Calculated properties

AlCo2NiPt2 (P4mm) was studied in PBEsol, where its compression modulus equals 224 GPa. Cs2Mg2S4Sr (C2/m) was studied in HSE06, where its calculated smallest direct gap equals 3.744 eV. CaIr2Zr (P4/mmm) was studied in HSE06, where its compression modulus equals 130 GPa. Within r²SCAN, ordered Sr0.25Ca0.75Ge (Cm) (-1% uniaxial strain along [100]) is found to have a lowest optical-branch frequency at the BZ center (negative for an imaginary mode) of 89.81 cm^-1.